Formula; Symmetry; System; Functional; Remark; Result
InGaPAs; No. 24; -0.5% uniaxial strain parallel to [010]; SevenNet-0 (machine-learned potential); -; "energy relative to the unstrained cell 0.108 meV/atom; uniaxial stress, positive in tension -0.278 GPa"
Ga4P2SbAs; Cm; +1.2% biaxial strain in the (001) plane; PET-OMAD-S (machine-learned potential); -; "energy relative to the unstrained cell 2.403 meV/atom; mean in-plane stress, positive in tension 1.412 GPa"
wurtzite AlSb; P63mc; +1.5% biaxial strain in the (0001) plane; MACE-MPA-0+D3(BJ) (machine-learned potential); -; "energy relative to the unstrained cell 4.505 meV/atom; mean in-plane stress, positive in tension 1.632 GPa"
VO2(R); -; (001) biaxial strain, ε = +1.2%; MACE-MPA-0 (machine-learned potential); -; "energy relative to the unstrained cell 2.235 meV/atom; mean in-plane stress, positive in tension 2.466 GPa"
PbBaZr2O6; No. 123; -1% uniaxial strain parallel to [100]; r²SCAN; -; "energy relative to the unstrained cell 1.412 meV/atom; uniaxial stress, positive in tension -2.915 GPa"
Ti4HgPbC2; No. 187; (11-20) biaxial strain, ε = +1%; MACE-MPA-0 (machine-learned potential); -; "energy relative to the unstrained cell 2.429 meV/atom; mean in-plane stress, positive in tension 2.500 GPa"
TiNbO4; No. 119; +1.5% uniaxial strain parallel to [001]; MACE-MPA-0 (machine-learned potential); -; "energy relative to the unstrained cell 0.968 meV/atom; uniaxial stress, positive in tension 1.663 GPa"
α-GaN; -; (0001) biaxial strain, ε = -1.5%; r²SCAN; -; "energy relative to the unstrained cell 7.947 meV/atom; mean in-plane stress, positive in tension -7.268 GPa"
SnF2; P41212; +1.6% uniaxial strain along [100], other dimensions held; LDA; doubtful: it includes the strain energy of another functional's geometry; energy relative to the unstrained cell 5.323 meV/atom
rutile MoO2; No. 136; -3% strain along the [110] axis, no transverse cell relaxation; MACE-MPA-0 (machine-learned potential); -; "energy relative to the unstrained cell 14.40 meV/atom; uniaxial stress, positive in tension -13.20 GPa"
CuAu-ordered AlGaAs2; -; (110) biaxial strain, ε = +3%; GGA-PBE; -; "energy relative to the unstrained cell 13.14 meV/atom; mean in-plane stress, positive in tension 2.900 GPa"
SnGeTe2; No. 166; (11-20) biaxial strain, ε = +1%; MACE-MPA-0 (machine-learned potential); -; "energy relative to the unstrained cell 1.524 meV/atom; mean in-plane stress, positive in tension 0.813 GPa"